Compound	Symmetry	Case	Theory	Proportion of conductance from surface states in the ballistic limit (weight within 5 Å of the surface exceeding 75%) [%]
AlIr	Pm3̄m	free-standing (110) nanofilm (thickness 5.08 nm), 24 atomic layers thick, [001] transport at 300 K, states projected onto atom-centered spheres	r2SCAN	19